{"compound": "gas-phase reaction TeHCl → TeCl + H", "method": "r2SCAN-D4//PBE0-D3(BJ)", "remark": "spin-orbit coupling is treated only roughly", "bond dissociation energy at 298 K (as an enthalpy) [kJ/mol]": 248.2}
{"compound": "gas-phase reaction Zr(NMe2)3(OCH2CF3) → Zr(NMe2)3 + OCH2CF3", "method": "r2SCAN-D4//PBE0-D3(BJ)", "remark": "not checked against measurements", "bond dissociation energy at 298 K (as an enthalpy) [kJ/mol]": 476.6}
{"compound": "gas-phase reaction SnH3(NEt2) → SnH2(NEt2) + H", "method": "ωB97M(2)//PBE0-D3(BJ)", "bond dissociation energy at 298 K (as an enthalpy) [kJ/mol]": 300.8}
{"compound": "gas-phase reaction SbCl2(OSiMe3) → SbCl2 + OSiMe3", "method": "r2SCAN-D4//PBE0-D3(BJ)", "remark": "not checked against measurements", "bond dissociation energy at 298 K (as an enthalpy) [kJ/mol]": 357.8}
{"compound": "the gas-phase reaction V(NtBu)H3 → V(NtBu)H2 + H", "method": "r2SCAN-D4//PBE0-D3(BJ)", "remark": "not checked against measurements", "bond dissociation energy at 298 K (as an enthalpy) [kJ/mol]": 238.7}
{"compound": "gas-phase reaction SeH(NEtMe) → SeH + NEtMe", "method": "CCSD(T)//PBE0-D3(BJ)", "remark": "not checked against measurements", "bond dissociation energy at 298 K (as an enthalpy) [kJ/mol]": 204.5}
{"compound": "gas-phase reaction Ge(NMe2)2(OH)2 → Ge(NMe2)2(OH) + OH", "method": "ωB97M(2)//PBE0-D3(BJ)", "remark": "not checked against measurements", "bond dissociation energy at 298 K (as an enthalpy) [kJ/mol]": 439.1}
{"compound": "gas-phase reaction B(OEt)3 → B(OEt)2 + OEt", "method": "ωB97M-V//PBE0-D3(BJ)", "remark": "not checked against measurements", "bond dissociation energy at 298 K (as an enthalpy) [kJ/mol]": 566.2, "reaction Gibbs free energy at 298 K and 1 bar [kJ/mol]": 501, "reaction Gibbs free energy at 500 K and 1 bar [kJ/mol]": 455, "reaction Gibbs free energy at 700 K and 1 bar [kJ/mol]": 409}
{"compound": "gas-phase reaction Cu(iPrCp) → Cu + iPrCp", "method": "ωB97M-V//PBE0-D3(BJ)", "remark": "not checked against measurements", "bond dissociation energy at 298 K (as an enthalpy) [kJ/mol]": 223.1, "reaction Gibbs free energy at 298 K and 1 bar [kJ/mol]": 182, "reaction Gibbs free energy at 500 K and 1 bar [kJ/mol]": 154, "reaction Gibbs free energy at 700 K and 1 bar [kJ/mol]": 125}
{"compound": "gas-phase reaction CF3Cl → CF2Cl + F", "method": "r2SCAN-D4//PBE0-D3(BJ)", "bond dissociation energy at 298 K (as an enthalpy) [kJ/mol]": 495.6}
{"compound": "the gas-phase reaction TiH(NMe2)3 → Ti(NMe2)3 + H", "method": "CCSD(T)//PBE0-D3(BJ)", "remark": "not checked against measurements", "bond dissociation energy at 298 K (as an enthalpy) [kJ/mol]": 299.2}
{"compound": "gas-phase reaction InMe2(OMe) → InMe2 + OMe", "method": "PBE0-D3(BJ)", "remark": "not checked against measurements", "bond dissociation energy at 298 K (as an enthalpy) [kJ/mol]": 309.5, "ΔrS(298 K, 1 bar) [J/(mol K)]": 165}
{"compound": "gas-phase reaction Mo(NMe2)5 → Mo(NMe2)4 + NMe2", "method": "r2SCAN-D4//PBE0-D3(BJ)", "remark": "not checked against measurements", "bond dissociation energy at 298 K (as an enthalpy) [kJ/mol]": 142.1}
{"compound": "gas-phase reaction InMe2(OSiH3) → InMe(OSiH3) + Me", "method": "CCSD(T)//PBE0-D3(BJ)", "remark": "not checked against measurements", "bond dissociation energy at 298 K (as an enthalpy) [kJ/mol]": 260.6}
{"compound": "gas-phase reaction GeCpMe3 → GeMe3 + Cp", "method": "r2SCAN-D4//PBE0-D3(BJ)", "remark": "not checked against measurements", "bond dissociation energy at 298 K (as an enthalpy) [kJ/mol]": 252.7}
{"compound": "the gas-phase reaction ZnCpMe → ZnMe + Cp", "method": "r2SCAN-D4//PBE0-D3(BJ)", "remark": "not checked against measurements", "bond dissociation energy at 298 K (as an enthalpy) [kJ/mol]": 286.5}
{"compound": "the gas-phase reaction AsH → As + H", "method": "ωB97M(2)//PBE0-D3(BJ)", "bond dissociation energy at 298 K (as an enthalpy) [kJ/mol]": 270.5}
{"compound": "gas-phase reaction Sr(dmamp)2 → Sr(dmamp) + dmamp", "system": "dmamp: 1-dimethylamino-2-methyl-2-propoxo", "method": "ωB97M-V//PBE0-D3(BJ)", "remark": "not checked against measurements", "bond dissociation energy at 298 K (as an enthalpy) [kJ/mol]": 438.4, "reaction Gibbs free energy at 298 K and 1 bar [kJ/mol]": 375, "reaction Gibbs free energy at 500 K and 1 bar [kJ/mol]": 328, "reaction Gibbs free energy at 700 K and 1 bar [kJ/mol]": 282}
{"compound": "gas-phase reaction MoO2(NH2)2 → MoO2(NH2) + NH2", "method": "CCSD(T)//PBE0-D3(BJ)", "remark": "not checked against measurements", "bond dissociation energy at 298 K (as an enthalpy) [kJ/mol]": 365.2}
{"compound": "gas-phase reaction MgMeCl → MgCl + Me", "method": "r2SCAN-D4//PBE0-D3(BJ)", "remark": "not checked against measurements", "bond dissociation energy at 298 K (as an enthalpy) [kJ/mol]": 242.9}
{"compound": "the gas-phase reaction VCl3(NEt2) → VCl3 + NEt2", "method": "ωB97M(2)//PBE0-D3(BJ)", "remark": "not checked against measurements", "bond dissociation energy at 298 K (as an enthalpy) [kJ/mol]": 299.5}
{"compound": "gas-phase reaction AlH2(NEt2) → AlH2 + NEt2", "method": "CCSD(T)//PBE0-D3(BJ)", "remark": "not checked against measurements", "bond dissociation energy at 298 K (as an enthalpy) [kJ/mol]": 397.8}
{"compound": "the gas-phase reaction Ir(guan)3 → Ir(guan)2 + guan", "system": "guan: N,N'-diisopropyl-2-dimethylamidoguanidinato", "method": "PBE0-D3(BJ)", "remark": "not checked against measurements", "bond dissociation energy at 298 K (as an enthalpy) [kJ/mol]": 273.7, "ΔrS(298 K, 1 bar) [J/(mol K)]": 281}
{"compound": "gas-phase reaction CoI2 → CoI + I", "method": "ωB97M(2)//PBE0-D3(BJ)", "remark": "spin-orbit coupling is treated only roughly", "bond dissociation energy at 298 K (as an enthalpy) [kJ/mol]": 275.4}
{"compound": "gas-phase reaction Zr(OMe)4(thf) → Zr(OMe)4 + THF", "system": "thf: tetrahydrofuran", "method": "ωB97M-V//PBE0-D3(BJ)", "remark": "not checked against measurements", "bond dissociation energy at 298 K (as an enthalpy) [kJ/mol]": 52.9, "reaction Gibbs free energy at 298 K and 1 bar [kJ/mol]": 5, "reaction Gibbs free energy at 500 K and 1 bar [kJ/mol]": -29, "reaction Gibbs free energy at 700 K and 1 bar [kJ/mol]": -61}
{"compound": "gas-phase reaction SnF3(OH) → SnF2(OH) + F", "method": "ωB97M-V//PBE0-D3(BJ)", "bond dissociation energy at 298 K (as an enthalpy) [kJ/mol]": 450.7, "reaction Gibbs free energy at 298 K and 1 bar [kJ/mol]": 408, "reaction Gibbs free energy at 500 K and 1 bar [kJ/mol]": 379, "reaction Gibbs free energy at 700 K and 1 bar [kJ/mol]": 349}
{"compound": "gas-phase reaction PH2(OEt) → PH2 + OEt", "method": "r2SCAN-D4//PBE0-D3(BJ)", "remark": "not checked against measurements", "bond dissociation energy at 298 K (as an enthalpy) [kJ/mol]": 301.7}
{"compound": "the gas-phase reaction LaCl2(NHtBu) → LaCl2 + NHtBu", "method": "CCSD(T)//PBE0-D3(BJ)", "remark": "not checked against measurements", "bond dissociation energy at 298 K (as an enthalpy) [kJ/mol]": 395.0}
{"compound": "gas-phase reaction BMe2(OiPr) → BMe2 + OiPr", "method": "PBE0-D3(BJ)", "remark": "not checked against measurements", "bond dissociation energy at 298 K (as an enthalpy) [kJ/mol]": 551.3, "ΔrS(298 K, 1 bar) [J/(mol K)]": 189}
{"compound": "gas-phase reaction Ge(NMe2)4 → Ge(NMe2)3 + NMe2", "method": "CCSD(T)//PBE0-D3(BJ)", "remark": "not checked against measurements", "bond dissociation energy at 298 K (as an enthalpy) [kJ/mol]": 316.0}
{"compound": "gas-phase reaction Hf(NMe2)3(dmae) → Hf(NMe2)3 + dmae", "system": "dmae: 2-dimethylaminoethoxo", "method": "ωB97M-V//PBE0-D3(BJ)", "remark": "not checked against measurements", "bond dissociation energy at 298 K (as an enthalpy) [kJ/mol]": 546.4, "reaction Gibbs free energy at 298 K and 1 bar [kJ/mol]": 480, "reaction Gibbs free energy at 500 K and 1 bar [kJ/mol]": 434, "reaction Gibbs free energy at 700 K and 1 bar [kJ/mol]": 388}
{"compound": "gas-phase reaction WF6(CO) → WF6 + CO", "method": "r2SCAN-D4//PBE0-D3(BJ)", "remark": "this method missed its lab check; a ligand is only loosely held", "bond dissociation energy at 298 K (as an enthalpy) [kJ/mol]": 0.0}